First-principles data

V$_{\mathrm{O}}$ in triclinic C$_{18}$H$_{12}$Lu$_{2}$O$_{14}$ (P$\bar{1}$) (site 2i at 0.36 0.55 0.33) was studied in HSE, where its (+2/0) transition level above the valence band equals 1.88 eV and its (+2/0) transition level below the conduction band equals 2.45 eV.
Within HSE, In$_{\mathrm{C}}$ in 4H-SiC (P6$_{3}$mc) (site 2b at 1/3 2/3 0.44) (remark: further charges may be stable) is found to have a (+3/+2) triple donor level above the valence band of 0.44 eV, a (+3/+2) triple donor level below the conduction band of 2.70 eV, a (+2/+1) double donor level above the valence band of 1.02 eV, a (+2/+1) double donor level below the conduction band of 2.12 eV, a (+1/0) donor level above the valence band of 1.65 eV and a (+1/0) donor level below the conduction band of 1.49 eV.
Within HSE, N on O's site in Sr2ZnPdO5 (Cmc21) (site 4a at 0 0.27 0.03) is found to have a (0/−1) acceptor level above the valence band of 1.54 eV and a (0/−1) acceptor level below the conduction band of 0.38 eV.
Within r2SCAN+rVV10 with HSE06 band edges, V$_{\mathrm{Ge}}$ in monoclinic GeSeS (P2$_{1}$/c) (remark: further charges may be stable) is found to have a (+2/0) transition level above the valence band of 0.98 eV, a (+2/0) transition level below the conduction band of 1.63 eV, a (0/−1) acceptor level above the valence band of 1.64 eV, a (0/−1) acceptor level below the conduction band of 0.98 eV, a (−1/−2) double acceptor level above the valence band of 1.80 eV and a (−1/−2) double acceptor level below the conduction band of 0.81 eV.
F$_{\mathrm{O}}$ in alpha-TeO$_{2}$ was studied in r2SCAN with HSE06 band edges, where its (+1/−1) transition level above the valence band equals 2.83 eV and its (+1/−1) transition level below the conduction band equals 1.33 eV.
Cl$_{\mathrm{O}}$ in O1-NiO$_{2}$ was studied in HSE, where its (+1/0) donor level above the valence band equals 1.16 eV, its (+1/0) donor level below the conduction band equals 1.32 eV, its (0/−1) acceptor level above the valence band equals 2.07 eV and its (0/−1) acceptor level below the conduction band equals 0.42 eV.
F on O's site in La2Zr2O7 (C2/m) (site 2c at 0 0 0.5) was studied in r2SCAN with HSE06 band edges (remark: further charges may be stable), where its (+1/0) donor level above the valence band equals 4.90 eV and its (+1/0) donor level below the conduction band equals 0.74 eV.
Within r2SCAN with HSE06 band edges, V$_{\mathrm{O}}$ in perovskite CaSnO$_{3}$ (site 8d at 0.2 0.55 0.7) is found to have a (+2/+1) double donor level above the valence band of 2.86 eV, a (+2/+1) double donor level below the conduction band of 1.32 eV, a (+1/0) donor level above the valence band of 2.99 eV and a (+1/0) donor level below the conduction band of 1.20 eV.
C$_{\mathrm{N}}$ in γ-Si$_{3}$N$_{4}$ (Fd$\bar{3}$m) was studied in HSE, where its (+3/+1) transition level above the valence band equals 0.89 eV, its (+3/+1) transition level below the conduction band equals 3.86 eV, its (+1/0) donor level above the valence band equals 1.06 eV, its (+1/0) donor level below the conduction band equals 3.69 eV, its (0/−1) acceptor level above the valence band equals 1.63 eV and its (0/−1) acceptor level below the conduction band equals 3.12 eV.
Within HSE, Tb on the Ag site in AgZn₂GaO₄ (I-42m, tetragonal) (remark: further charges may be stable; 4f levels left out) is found to have a (+2/+1) double donor level above the valence band of 1.53 eV, a (+2/+1) double donor level below the conduction band of 0.11 eV, a (+1/0) donor level above the valence band of 1.62 eV and a (+1/0) donor level below the conduction band of 0.03 eV.
S$_{\mathrm{N}}$ in monoclinic Ca$_{5}$Si$_{2}$N$_{6}$ (C2/m) (site 4i at 0.36 0 0.07) was studied in HSE, where its (+1/−1) transition level above the valence band equals 2.50 eV and its (+1/−1) transition level below the conduction band equals 1.22 eV.
H$_{\mathrm{i}}$ in 3R delafossite YCuO$_{2}$ was studied in HSE, where its (+1/0) donor level above the valence band equals 1.79 eV, its (+1/0) donor level below the conduction band equals 2.12 eV, its (0/−1) acceptor level above the valence band equals 2.08 eV and its (0/−1) acceptor level below the conduction band equals 1.83 eV.
Y on Zr's site next to interstitial F in monoclinic ZrO2 (P21/c) was studied in PBE0 (remark: Y_Zr–F_i(0) can rearrange into a lower defect; the host may rearrange around Y_Zr–F_i(0); Y_Zr–F_i can rearrange into a lower defect), where its (0/−2) transition level above the valence band equals 2.23 eV.
Within r2SCAN+rVV10 with HSE06 band edges, F on Te's site in Ag2HgSnTe3S (Cm) (site 2a at 0.64 0 0.19) is found to have a (+1/0) donor level above the valence band of 0.55 eV and a (+1/0) donor level below the conduction band of 0.01 eV.
Zr$_{\mathrm{Sr}}$ in cubic strontium zirconium oxide Sr$_{6}$ZrO$_{8}$ (Fm$\bar{3}$m) was studied in DD-RSH-CAM, where its (+2/+1) double donor level above the valence band equals 5.73 eV, its (+2/+1) double donor level below the conduction band equals 1.19 eV, its (+1/0) donor level above the valence band equals 6.19 eV, its (+1/0) donor level below the conduction band equals 0.73 eV, its (0/−1) acceptor level above the valence band equals 6.35 eV and its (0/−1) acceptor level below the conduction band equals 0.57 eV.
Within r2SCAN with HSE06 band edges, V$_{\mathrm{B}}$ in orthorhombic Mg$_{8}$B$_{5}$N$_{10}$I (Imma) (site 8h at 0 0.11 0.1) is found to have a (0/−1) acceptor level above the valence band of 3.14 eV and a (0/−1) acceptor level below the conduction band of 0.79 eV.